Calculated properties

VIrMn (space group P63/mmc) | PBEsol+SOC | average DOS within approximately ±0.2 eV of the Fermi level: 1.050 states/eV per atom
TiMoRu6 (space group P4/mmm) | DFT (r2SCAN) | average DOS within approximately ±0.2 eV of the Fermi level: 1.115 states/eV per atom